{"compound": "(101)-oriented alpha-cristobalite SiO₂ with 4.9 surface NH₂ sites per nm²", "system": "band of the scissor of NH2 bonded to Si (7 modes per cell) at the reacting site before the step N-H* + HfCl4 → N-HfCl3* + HCl, cell covering 1.6 square nanometres", "method": "HSE06-D3(BJ)", "remark": "not checked against measurements; one of several forms of this termination", "IR intensity per cell from the dynamic dipole normal to the surface [km/mol]": 180}
{"compound": "NH₂/H-terminated AlN(101̄0) (one NH₂ on each surface Al, one H on each surface N)", "system": "band of the wag of NH2 bonded to Al (mixed with the torsion of NH2 bonded to Al; 5 modes per cell) at the reacting site before the step N-H* + HfCl4 → N-HfCl3* + HCl, cell covering 0.9 square nanometres", "method": "PBEsol", "remark": "not checked against measurements; less sure, as it couples to atoms that were held; rough, from few k-points", "total in-plane IR intensity per cell (both components added) [km/mol]": 190}
{"compound": "(0001)-oriented α-Al₂O₃ with a hydroxylated surface (15.3 bridging OH sites/nm²)", "system": "band of the skeletal bend at C bonded to three C (2 modes per cell) at the reacting site after the step O-H* + Hf(MeCp)2Me(OMe) → O-Hf(MeCp)2(OMe)* + CH4, cell covering 1.4 square nanometres", "method": "PBEsol", "remark": "not checked against measurements; the product may have lower forms", "IR intensity per cell from the dynamic dipole normal to the surface [km/mol]": 9.3}
{"compound": "clean 2×1-reconstructed Si(001) surface", "system": "band of the antisymmetric Si-Cl stretch of Cl bonded to Si (one mode per cell) at the reacting site after the step SiH2Cl2(g) → SiHCl2* + H* (at the two atoms of one dimer (bare Si and bare Ge)), cell covering 2.4 square nanometres", "method": "PBEsol", "remark": "not checked against measurements; the product may have lower forms; rough, from few k-points", "total in-plane IR intensity per cell (both components added) [km/mol]": 110}
{"compound": "β-Si3N4(0001) with 6.0 Si-H and 6.0 NH per nm²", "system": "band of the antisymmetric Si-N stretch of NH bonded to two Si (mixed with the bend of SiH bonded to three N; bend of NH bonded to two Si; 9 modes per cell), cell covering 1.5 square nanometres", "method": "PBEsol", "remark": "not checked against measurements; rough, from few k-points", "total in-plane IR intensity per cell (both components added) [km/mol]": 2200}
{"compound": "GaN(0001) with 0.75 ML OH and 0.25 ML H₂O on the top-layer Ga atoms", "system": "band of the O-H stretch of hydrogen-bonded OH2 bonded to Ga (the 5th highest in wavenumber of 5 such; one mode per cell), cell covering 1.0 square nanometres", "method": "PBEsol", "remark": "not checked against measurements; the slab has an unscreened polarization field", "IR intensity per cell from the dynamic dipole normal to the surface [km/mol]": 2.1}
{"compound": "hydroxylated m-ZrO₂(1̄11) with 2.3 terminal OH, 2.3 bridging OH and 2.3 adsorbed H₂O per nm²", "system": "band of the O-H stretch of hydrogen-bonded OH2 bonded to Zr (3 modes per cell), cell covering 1.3 square nanometres", "method": "PBEsol", "remark": "not checked against measurements", "IR intensity per cell from the dynamic dipole normal to the surface [km/mol]": 23}
{"compound": "clean Si0.5Ge0.5(001)-2×1", "system": "band of the Si-H stretch of SiH3 bonded to Si (one mode per cell) at the reacting site after the step SiH4(g) → SiH3* + H* (at the two atoms of one dimer (bare Si and bare Si)), 2.5 nm² cell", "method": "PBEsol", "remark": "not checked against measurements; the product may have lower forms", "IR intensity per cell from the dynamic dipole normal to the surface [km/mol]": 9.3}